First-principles data

Crystal	Symmetry	System	Theory	Remark	Result
Ti₃W₅	Cmmm, #65	-	PET-OMat-S (machine-learned potential)	-	shear modulus (Hill average) 31.91 GPa; Young's modulus (Hill average) 90.96 GPa; Poisson's ratio (Hill average) 0.425; longitudinal speed of sound in a polycrystal 4.226 km/s; transverse speed of sound in a polycrystal 1.524 km/s; elastic Debye temperature 204.3 K
CdRuF6	R-3	-	DFT (r2SCAN)	doubtful: the run may have ended in a false, metastable or unconverged electronic or spin state	density of states within about 0.2 eV of the Fermi level 0.620 states/eV per atom; spin polarisation near the Fermi level -100 %
GaPdPt₂	Fmmm, #69	-	DFT-PBEsol	-	density of states within about 0.2 eV of the Fermi level 0.572 states/eV per atom; shear modulus (Hill average) 62.28 GPa; Young's modulus (Hill average) 170.9 GPa; Poisson's ratio (Hill average) 0.372; longitudinal speed of sound in a polycrystal 4.364 km/s; transverse speed of sound in a polycrystal 1.968 km/s
Li2AlIrO4	P2/m	-2% biaxial strain in the (100) plane	vdW-DF-cx	-	volume 8.8 Å³/atom